Simulation summary

junction between InxGa1−xAs (x = 0.125) and GaAs (substrate: In0.125Ga0.875As(001)) by HSE06 + spin-orbit coupling => conduction band offset ΔE_c (positive if lower in In0.125Ga0.875As) 0.137 eV, valence band offset ΔE_v (positive if lower in GaAs) -0.0162 eV, calculated band gap E_g of In0.125Ga0.875As 1.05 eV, calculated band gap E_g of GaAs 1.17 eV
junction between InxGa1−xAs (x = 0.25) and In0.125Al0.0625Ga0.8125As (substrate: In0.125Al0.0625Ga0.8125As(001)) by HSE06 + spin-orbit coupling => conduction band offset ΔE_c (positive if lower in In0.25Ga0.75As) 0.155 eV, valence band offset ΔE_v (positive if lower in In0.125Al0.0625Ga0.8125As) 0.0808 eV, calculated band gap E_g of In0.25Ga0.75As 0.914 eV, calculated band gap E_g of In0.125Al0.0625Ga0.8125As 1.15 eV